DFT results

Crystal; Space group; Case; Functional; Remark; Result
LaIrNiAs2; #129; -; MACE-MPA-0 (machine-learned potential); without LO-TO splitting; top zone-centre optical mode 206 cm⁻¹
ordered Zr0.5Ti0.5N; #156; neutral N self-interstitial (N_i), 36 atoms/cell; rSCAN; -; N(E) within ~0.4 eV of E_F 0.293 states/eV per atom
Y2Se2HI; #25; As-for-Se substitution (AsSe) (10-fold site), on 1 of 8 sublattice sites; PBEsol; -; "length of lattice vector a 3.788 Å; cell length b 3.896 Å; cell parameter along the c axis 9.331 Å; doped-site bond distance d_avg, averaged over the 10 nearest neighbours 2.945 Å; change in average atomic volume -1.349 %"
Ti4CrWN6; #12; -; PET-OMat-S (machine-learned potential); -; Debye temperature derived from elastic moduli 618.2 K
MgZnBi4O12; Pm; -; HSE03; -; calculated band gap 0.7 eV
HfSnGe2O8; Cmm2; neutral O vacancy (site 2 of 4), 24-atom cell, from the pure elements; SevenNet-0+D3(BJ) (machine-learned potential); -; formation energy 4.9 eV
HfZr2S6; #12; nanosheet, 1L; PBE+D3(BJ); -; valence band maximum below the vacuum level 6.4 eV
ordered Ga0.5Al0.5N; #156; (11-20) facet, d_slab = 7.8 Å; LDA; -; "average nearest-neighbour interatomic distance 1.848 Å; distance between the top and bottom atomic planes of the slab 6.329 Å; shortest interatomic distance d_min 1.785 Å"
TlGaSeTe; #160; nanosheet, 4 ML; rev-vdW-DF2; doubtful; work function Φ 5.9 eV
Ta3V3B4; #10; neutral vacancy on the B sublattice (v_B) (site 1 of 2), 30 atoms/cell; r2SCAN; -; maximum host-atom displacement 0.124 Å
D022 Pd3In; -; (100) facet, d_slab = 8.2 Å; PBEsol; -; "average nearest-neighbour interatomic distance 2.727 Å; distance between the top and bottom atomic planes of the slab 6.136 Å; shortest interatomic distance d_min 2.706 Å"
WMoGe2Si2; #12; (100) facet, d_slab = 16.2 Å; PBE; -; surface formation energy 1.9 J/m²
anti-CdCl2-type Cs2O; R-3m; (11-20) surface, 6.2 Å film; PBEsol; -; surface formation energy 0.2 J/m²
Au4Pb2As3Sb; #8; -; PBEsol; -; "density 10.04 g/cm³; average nearest-neighbour interatomic distance 2.527 Å; length of lattice vector a 11.94 Å; cell length b 3.542 Å; cell parameter along the c axis 12.11 Å; β (conventional cell) 91.18 degrees"
rutile SnO2; P42/mnm; (100) surface, 12.1 Å film; MS2; doubtful: it includes the strain energy of another functional's geometry; surface formation energy 1.4 J/m²
Cu3Sn; #194; Zn-for-Sn substitution (ZnSn), on 1 of 6 sublattice sites; r2SCAN+SOC; -; N(E) within ~0.4 eV of E_F 0.274 states/eV per atom
lithium metasilicate (Li2SiO3); #36; neutral Li-on-Si antisite defect (LiSi), 36 atoms/cell; PBEsol+D3(BJ); -; "net μ_spin per cell 3 μ_B; maximum spin magnetic moment on a single atom 1.124 μ_B"
wurtzite cadmium sulphide; #186; (11-20) facet, d_slab = 6.2 Å; PBEsol; -; surface formation energy 0.4 J/m²
AlBN2; #160; neutral B-on-Al antisite defect (BAl), 28-atom host supercell, chemical potentials taken from the elemental phases; rSCAN; doubtful: it includes the strain energy of another functional's geometry; formation energy 0.3 eV
orthorhombic molybdenum digermanide; -; (001) facet, d_slab = 8.5 Å; PBE; -; work function Φ 4.1 eV
IrCoNiSi6; I4mm; (100) surface, 3.9 Å film; PBE; -; surface formation energy 1.4 J/m²
Sc2GaAl3N6; C2/m; -; PBEsol; -; ⟨ε_∞⟩ 7.533
Sn2GeSeTe2; #156; -; PBEsol; -; bulk modulus B_0 43 GPa
beta-germanium nitride; -; (0001) facet, d_slab = 6.2 Å; PBE; -; valence band maximum below the vacuum level 6.1 eV